The reaction Si2H6(g) → SiH3* + SiH3* (dissociative adsorption) at the two atoms of one dimer (bare Si and bare Si) on otherwise Br-covered Si(001)-2×1 (2.36 nm² cell) was studied in transition-state theory on r2SCAN+rVV10 (remark: this method missed its lab check on barriers), where its base-10 logarithm of the per-site rate (s⁻¹, per free site) of barrier crossing from the gas at 1 Torr and 400 °C equals -0.2, its base-10 logarithm of the per-site rate (s⁻¹, per free site) of barrier crossing from the gas at 1 Torr and 600 °C equals 0.1, its base-10 logarithm of the per-site rate (s⁻¹, per free site) of barrier crossing from the gas at 1 Torr and 800 °C equals 0.4, its base-10 logarithm of the per-site rate (s⁻¹, per free site) of barrier crossing from the gas at 1 Torr and 1000 °C equals 0.6, its log10 k (s⁻¹) for barrier crossing from the adsorbed state, 400 °C equals 6.9 and its log10 k (s⁻¹) for barrier crossing from the adsorbed state, 600 °C equals 8.1.
Within transition-state theory on RPBE//r2SCAN+rVV10, the etch step (*NH)(*O)2SiF + HF(g) → (*O)2SiF2···*NH2 (HF adding across the Si-N back bond; NH in place of one of the site's O neighbours) on hydroxylated (101) surface of α-cristobalite SiO2 with 4.9 single silanol groups nm⁻² (1.63 nm² slab cell) (remark: r2SCAN+rVV10 missed its lab check on barriers) is found to have a log10 of the rate per empty site in s⁻¹ for gas-phase reactant at 1 Torr crossing the barrier at 25 °C of -11.2, a log10 of the rate per empty site in s⁻¹ for gas-phase reactant at 1 Torr crossing the barrier at 250 °C of -5.4, a log10 of the rate per empty site in s⁻¹ for gas-phase reactant at 1 Torr crossing the barrier at 600 °C of -2.3, a log10 k (k in s⁻¹) at 25 °C, starting from the adsorbed state of -4.7 and a log10 k (k in s⁻¹) at 250 °C, starting from the adsorbed state of 2.6.
The reaction SiH3CH3(g) → SiH2CH3* + H* (dissociative adsorption) at neighbouring atoms of two dimers in one row (bare Ge and bare Ge) on clean Si(001)-2×1 (2.36 nm² cell) was studied in transition-state theory on RPBE//r2SCAN+rVV10 (remark: r2SCAN+rVV10 missed its lab check on barriers; a state with two lone dangling bonds may have a lower, spin-polarized form), where its base-10 logarithm of the per-site rate (s⁻¹, per free site) of barrier crossing from the gas at 1 Torr and 400 °C equals -3.8, its base-10 logarithm of the per-site rate (s⁻¹, per free site) of barrier crossing from the gas at 1 Torr and 600 °C equals -2.4, its base-10 logarithm of the per-site rate (s⁻¹, per free site) of barrier crossing from the gas at 1 Torr and 800 °C equals -1.5 and its base-10 logarithm of the per-site rate (s⁻¹, per free site) of barrier crossing from the gas at 1 Torr and 1000 °C equals -0.9.